With DFT-PBEsol, we obtain for magnesium germanium nitride (MgGeN₂) in Cm, No. 8 an elastic Debye temperature of 618.9 K.
Calculations on TiAlRu in Pmma, No. 51 with DFT-r2SCAN yield an elastic Debye temperature of 435.0 K.
Calculations on Ta₆V₂Pt in Immm, No. 71 with DFT-PBEsol yield an elastic Debye temperature of 293.1 K.
Calculations on NbRh₂Co in P4/mmm, No. 123 with DFT-HSE06 yield an elastic Debye temperature of 531.1 K.
With DFT-r2SCAN, we obtain for SiSn in P3m1 an elastic Debye temperature of 334.6 K.
Calculations on Hf₂MoSiC₄ in P3m1, No. 156 (ordered, space group P3m1, 30% unlike pairs) with PET-MAD-S 1.6 (machine-learned potential) yield an elastic Debye temperature of 413.9 K.
Calculations on TiCoGa₂ in Cmcm, No. 63 (with the lattice vectors of ZrCoGa₂) with DFT-PBEsol yield an elastic Debye temperature of 359.0 K.
With DFT-r2SCAN, we obtain for TaPt₂Ni in Pmmn, No. 59 an elastic Debye temperature of 322.3 K.
With DFT-PBEsol, we obtain for Y₄SnPTe₂ in Imma, No. 74 an elastic Debye temperature of 291.1 K.
With DFT-PBEsol, we obtain for AuSi in P6₃/mmc, No. 194 an elastic Debye temperature of 183.4 K.
With DFT-PBEsol, we obtain for InGa₂AlSb₄ in I4̄, No. 82 an elastic Debye temperature of 242.8 K.
Calculations on lithium cyanide (LiCN) in Cc, No. 9 (at 0.5 GPa) with DFT-PBEsol yield an elastic Debye temperature of 295.5 K.